Sc$_5$HfN$_4$, (100) film, around 13 Å in thickness, indices relative to the ordered structure's axes, outermost Sc exchanged for In; PBEsol; N(E) within ~0.2 eV of E$_F$ 0.316 states/eV per atom
Ag2MnF5 (space group C2/c), Hg substituting for Ag, 1 in 8; LDA (remark: doubtful: it includes the strain energy of another functional's geometry); energy of substitution 0.02 eV